Calculated properties

With r2SCAN + SOC, we obtain for AgHg2BS4 [Pmn21] (remark: The undoped crystal's own electrons and holes change the coefficient by 10 μV/K or more up to 10¹⁸ per cm³ at 900 K, and the second set's often at heavier doping and lower temperature too. Those values hang on the gap, and on giving electrons and holes the same relaxation time. r2SCAN usually makes a gap too narrow. HSE06 gives these bands a gap of 1.63 eV) an undoped electrical conductivity over relaxation time at 600 K of 0.00045 ×10¹⁸ per Ω m s and an undoped electrical conductivity over relaxation time at 900 K of 0.020 ×10¹⁸ per Ω m s. Calculations on TeSO4 [Ima2] with r²SCAN (remark: has imaginary modes) yield an optical dielectric constant of 4.07, a refractive index (RI) of 2.02, an optical birefringence of 0.364, an optical reflectivity at photon energies below E_g of 0.114, an electronic polarizability of 10.9 Å³ per formula unit and an ω_LO,max of 1009 cm⁻¹. With r²SCAN, we obtain for Ba3HfSn2O9 [P-3m1] (at 600 K) a frequency below which phonons contribute 50% of κ_L in 100 nm grains of 86 cm⁻¹ and a frequency below which phonons contribute 90% of κ_L in 100 nm grains of 303 cm⁻¹. Calculations on LaNiSi2 [Cmcm] with r²SCAN yield a ħΩ_p of 4.3 eV, an rms Fermi velocity √⟨v_F²⟩ of 0.54 ×10⁶ m/s, a spin-summed density of states at the Fermi energy of 0.43 per eV per atom, a λ of 0.41, a transport EPC parameter of 0.41 and a phonon energy ħω where cumulative λ_tr(ω) reaches λ_tr/2 of 24 meV. Calculations on ZnGeO3 [Amm2] with r²SCAN yield an ω_LO,max of 892 cm⁻¹. Calculations on electrons in CdGaSbS [R3m] with HSE06 + SOC yield a Seebeck coefficient S at T = 600 K and doping concentration 1e+18 cm⁻³ of -336 uV/K, a Seebeck coefficient S at T = 600 K and doping concentration 1e+19 cm⁻³ of -160 uV/K and a Seebeck coefficient S at T = 600 K and doping concentration 1e+20 cm⁻³ of -54 uV/K. Calculations on electron carriers in BaAgScS3 [P21/m] with r2SCAN + SOC (remark: The undoped crystal's own electrons and holes change the coefficient by 10 μV/K or more up to 10¹⁸ per cm³ at 900 K, and the second set's often at heavier doping and lower temperature too. Those values hang on the gap, and on giving electrons and holes the same relaxation time. r2SCAN usually makes a gap too narrow. HSE06 gives these bands a gap of 1.66 eV) yield a maximum PF/τ at 300 K of 4.6 ×10¹⁰ W/(m K² s), a maximum PF/τ at 600 K of 11 ×10¹⁰ W/(m K² s) and a maximum PF/τ at 900 K of 18 ×10¹⁰ W/(m K² s). With r²SCAN, we obtain for Zr2Al4C5 [R-3m] a phonon cutoff energy of 100 meV. Calculations on holes in La2BiCuS5 [Pnma] with HSE06 + SOC yield a Seebeck coefficient S at T = 900 K and doping concentration 1e+18 cm⁻³ of 695 uV/K, a Seebeck coefficient S at T = 900 K and doping concentration 1e+19 cm⁻³ of 498 uV/K, a Seebeck coefficient S at T = 900 K and doping concentration 1e+20 cm⁻³ of 306 uV/K and a Seebeck coefficient S at T = 900 K and doping concentration 1e+21 cm⁻³ of 131 uV/K. With r2SCAN+rVV10, we obtain for ZrSnSe4 [Imm2] (absolute temperature 300 K) a frequency below which phonons contribute 50% of κ_L in 100 nm grains of 46 cm⁻¹ and a frequency below which phonons contribute 90% of κ_L in 100 nm grains of 88 cm⁻¹. Calculations on Na5PuO6 [C2/m] with HSE yield an optical dielectric constant of 3.10, a refractive index (RI) of 1.76, an optical birefringence of 0.027, an optical reflectivity at photon energies below E_g of 0.076 and an electronic polarizability of 15.0 Å³ per formula unit. Calculations on LaAs2P [Pm] (absolute temperature 600 K) with r²SCAN yield a frequency below which phonons contribute 50% of κ_L in 100 nm grains of 68 cm⁻¹ and a frequency below which phonons contribute 90% of κ_L in 100 nm grains of 132 cm⁻¹.